When the Sn(OH)3-OSi(OH)3 + HF2⁻ reaction in water (Sn–O bond breaking, Sn silicate cluster model) (1 M etchant, 3 more waters treated explicitly, bond from the metal to the incoming group forms first) is calculated with ωB97M-V/C-PCM//B3LYP-D4 (remark: this method missed its lab check; the change with temperature is unreliable; the metal has fewer neighbors than in many solids, so may react far more easily than its film; the metal may hold too few waters; ωB97M-V's barriers on metals are below measured ones; forms with a further bridge, which can be much lower, were left out), the log10 of the pseudo-first-order Eyring rate constant per bond in s⁻¹ at 80 °C and 1 mol/L etchant is 4.7. When F⁻-induced Si–N bond scission in the SiCN model cluster Si(CH3)3-NHSiH3 in water (3 extra explicit H2O, [etchant] = 1 M, direct route, no adduct) is calculated with r2SCAN-D4/SMD//B3LYP-D4 (remark: this method missed its lab check; the change with temperature is unreliable; ωB97M-V's Si-N barriers are far below those from measured etch rates), the log10 of the pseudo-first-order Eyring rate constant per bond in s⁻¹ at 80 °C and 1 mol/L etchant is -2.9.